Simulation summary

Compound  Symmetry  Case  Functional  Remark  Result
YMn2Cu  R3m, rhombohedral  keeping the YMn2Zn lattice  PBEsol  doubtful  mean nearest-neighbour (NN) spacing 2.475 Å; mean Cu-site bond distance (CN = 6) 2.455 Å
KLuO2  P63/mmc, hexagonal  shear strain of +6.75% between the [1-100] and [11-20] directions  HSE06  -  mean nearest-neighbour (NN) spacing 2.353 Å; smallest first-neighbour distance of lutetium 2.226 Å; largest Lu–ligand distance in the first coordination shell 2.301 Å
Ag2HgSiSe4  Pmn21, orthorhombic  keeping the Ag2HgSiS4 lattice  r2SCAN  -  mean nearest-neighbour (NN) spacing 2.351 Å; first-shell ⟨d⟩ at the Se site 2.246 Å
delafossite AgAlO2  R-3m  +1.5% shear strain between [0001] and [11-20]  r2SCAN  -  mean nearest-neighbour (NN) spacing 1.965 Å; smallest first-neighbour distance of aluminum 1.917 Å; largest Al–ligand distance in the first coordination shell 1.918 Å
CaAu2Si  R-3m, rhombohedral  keeping the CaCu2Si lattice  r2SCAN  -  mean nearest-neighbour (NN) spacing 2.588 Å; mean Au-site bond distance (CN = 6) 2.652 Å
cubic VFeSb  -  ε_biax = -2.4% in the (001) plane, all other strains zero  PBEsol  -  mean nearest-neighbour (NN) spacing 2.438 Å; smallest first-neighbour distance of vanadium 2.438 Å; largest V–ligand distance in the first coordination shell 2.438 Å
RbNaZnS2  C2/c, monoclinic  shear strain of +1.8% between the [010] and [100] directions  r2SCAN  -  mean nearest-neighbour (NN) spacing 2.620 Å; smallest first-neighbour distance of sodium 2.705 Å; largest Na–ligand distance in the first coordination shell 2.732 Å
Ca4Zn  I4/mmm, tetragonal  keeping the Sr4Zn lattice  PBEsol  -  mean nearest-neighbour (NN) spacing 3.586 Å; first-shell ⟨d⟩ at the Ca site 4.000 Å
LaY4Cu  P4/mmm, tetragonal  keeping the LaY4Ag lattice  PBEsol  -  mean nearest-neighbour (NN) spacing 3.295 Å; mean Cu-site bond distance (CN = 8) 3.013 Å
MgTi2Cr  P4/mmm, tetragonal  keeping the MgTi2Mo lattice  r2SCAN  -  mean nearest-neighbour (NN) spacing 2.760 Å; mean Cr-site bond distance (CN = 8) 2.661 Å
GaS  R-3m, rhombohedral  ε = -1.5% along [0001], all other strain components zero  r2SCAN+D3(BJ)  -  mean nearest-neighbour (NN) spacing 2.327 Å; smallest first-neighbour distance of sulfur 2.327 Å; largest S–ligand distance in the first coordination shell 2.327 Å
FrKBr2  R-3m, rhombohedral  keeping the FrKCl2 lattice  r2SCAN  -  mean nearest-neighbour (NN) spacing 3.279 Å; mean Br-site bond distance (CN = 6) 3.367 Å
ordered Cd0.5Zn0.5S0.5Se0.5  R3m, rhombohedral  keeping the HgZnSSe lattice  r2SCAN  -  mean nearest-neighbour (NN) spacing 2.423 Å; mean Cd-site bond distance (CN = 4) 2.568 Å
NiInSn  I4/mmm, tetragonal  keeping the NiAuSn lattice  r2SCAN  -  mean nearest-neighbour (NN) spacing 2.645 Å; mean In-site bond distance (CN = 9) 2.780 Å
Y2IrSi  Amm2, orthorhombic  ε = +2% along [001], all other strain components zero  r2SCAN  -  mean nearest-neighbour (NN) spacing 2.728 Å; smallest first-neighbour distance of iridium 2.476 Å; largest Ir–ligand distance in the first coordination shell 2.476 Å
Cd2MnS3  P63mc  on the lattice of Cd2ZnS3  HSE06  -  mean nearest-neighbour (NN) spacing 2.466 Å; mean Mn-site bond distance (CN = 4) 2.440 Å
BaAu2SnS2Se2  C2, monoclinic  keeping the BaAg2SnS2Se2 lattice  PBEsol  -  mean nearest-neighbour (NN) spacing 2.504 Å; mean Au-site bond distance (CN = 5) 2.719 Å
SrPbF6  Fm-3m  on the lattice of SrThF6  r2SCAN  -  mean nearest-neighbour (NN) spacing 2.159 Å; mean Pb-site bond distance (CN = 6) 2.103 Å
NbPdGe  P-6m2  on the lattice of HfPdGe  r2SCAN  -  mean nearest-neighbour (NN) spacing 2.657 Å; mean Nb-site bond distance (CN = 14) 2.963 Å
Sr2HfSnO6  C2/m, monoclinic  keeping the Sr2TiSnO6 lattice  r2SCAN  -  mean nearest-neighbour (NN) spacing 2.099 Å; mean Hf-site bond distance (CN = 6) 2.032 Å
NiIr5  P-6m2, hexagonal  keeping the NiCu5 lattice  r2SCAN  -  mean nearest-neighbour (NN) spacing 2.456 Å; mean Ir-site bond distance (CN = 12) 2.527 Å
CuAsS  Pmn21, orthorhombic  keeping the NiAsS lattice  r2SCAN  -  mean nearest-neighbour (NN) spacing 2.236 Å; mean Cu-site bond distance (CN = 6) 2.375 Å
Al2C  P-3m1, trigonal  keeping the Al2B lattice  r2SCAN  -  mean nearest-neighbour (NN) spacing 2.271 Å; mean C-site bond distance (CN = 3) 1.829 Å
Y2ZnAl3  P3m1, trigonal  keeping the Y2ZnGa3 lattice  r2SCAN  -  mean nearest-neighbour (NN) spacing 2.690 Å; mean Al-site bond distance (CN = 3) 2.511 Å